Simulation summary

[PBEsol] Ge7Si in P3m1, neutral Si vacancy, 32-atom cell: average outward displacement of the defect's nearest neighbors = -0.243 Å, maximum change in position of a host atom = 0.606 Å
[PBE] K2S3 (potassium trisulfide) in #36, (100) slab, 14.7 Å thin film: mean distance to the closest neighbouring atom = 2.527 Å, slab thickness between the outermost nuclei = 14.15 Å, shortest interatomic contact = 2.083 Å
[PBE] Cd5ZnP2As2 in Cmmm: calculated band gap Eg = 0.00 eV
[PBEsol] CoAl3 in #221, Ni_Co defect, doped with 25% nickel: DOS within ~0.4 eV of EF = 0.425 states/eV per atom
[PBEsol+D3] zinc-blende HgSe in F-43m, (110) surface, 10.9 Å film (remark: doubtful: it includes the strain energy of another functional's geometry): surface energy = 0.35 J/m2
[PBEsol] Ga3PAsSb in #156, (11-20) slab, 8.1 Å thin film: mean distance to the closest neighbouring atom = 2.422 Å, slab thickness between the outermost nuclei = 7.221 Å, shortest interatomic contact = 2.327 Å
[r2SCAN] MoReS2Te2 in #44 (remark: doubtful: it includes the strain energy of another functional's geometry): ΔEf = -0.55 eV per atom
[HSE06] Ga2AlSbAs2 in Imm2, (100) surface, 8.3 Å film: valence band maximum below the vacuum level = 5.20 eV
[r2SCAN] ThSbSe in #129, neutral V_Se defect, 24-atom supercell: average outward displacement of the defect's nearest neighbors = 0.027 Å, maximum change in position of a host atom = 0.070 Å
[PBE+rVV10L] CrB-type calcium monosilicide in #63: DOS within ~0.2 eV of EF = 0.457 states/eV per atom
[SCAN] InAs (indium arsenide), slab model of the (110) surface, ca. 11 Å thick, outermost arsenic exchanged for antimony: valence band maximum below the vacuum level = 4.57 eV
[r2SCAN+rVV10] CdCl2-type cobalt chloride, 2D sheet, 5-layer-thick film: valence band maximum below the vacuum level = 6.87 eV
[PBEsol] ordered Cd0.25Zn0.75S0.5Se0.5 in #156, neutral V_Zn defect (site 1 of 3), 32-atom supercell (remark: doubtful): total magnetic moment per cell = 0.276 Bohr magnetons, largest local magnetic moment (spin contribution) = 0.065 Bohr magnetons
[PBE0@PBE] LaSbO4 in Pbcn, (100) surface, 8.1 Å film: calculated smallest direct gap = 4.961 eV
[HSE06@PBE] CaPbB4C4 in I422, (100) surface, 10.8 Å film: calculated band gap Eg = 1.04 eV
[PBE] ZrS2 (zirconium disulfide) in #29: directionally averaged hole effective mass (harmonic mean) = 0.377 m_0
[PBEsol] AuGa in #62: ΔEf = -0.28 eV per atom
[HSE06] YSc2In2N5 in #44, C_N defect (site 1 of 5), substitution level 1/15 (remark: doubtful): calculated widest gap in the density of states around EF = 0.691 eV
[PBEsol] ordered Si0.5Ge0.25Sn0.25 in #8, (010) slab, 7.7 Å thin film: work function = 4.46 eV
[r2SCAN] TiNbAlC in #187: DOS within ~0.2 eV of EF = 0.342 states/eV per atom
[PBE] NbW in Cmme, (010) surface, 4.6 Å film: DOS within ~0.2 eV of EF = 1.198 states/eV per atom
[PBE] YSc2F9 in P-3m1: ε∞ (isotropic average) = 2.128, directionally averaged long-wavelength refractive index = 1.459, optical birefringence (extraordinary minus ordinary) = 0.000
[PBEsol] bcc silver: C11 = 110.4 GPa, C12 = 120.8 GPa, C44 = 68.67 GPa, frequency of the highest optical mode at Γ in the computed cell = 167.5 cm^-1
[PET-OMAD-S (machine-learned potential)] chalcopyrite AgGaS2 in I-42d, (110) surface, 4.1 Å film: surface energy = 0.36 J/m2